Simulation summary

compound; symmetry; case; method; electronic density of states near the Fermi level (within about 0.4 eV) [states/eV per atom]
SrAu₄Zn₆; P-6m2; neutral antisite zinc on the gold sublattice (8-fold site), simulation box of 33 atoms; TM; 0.374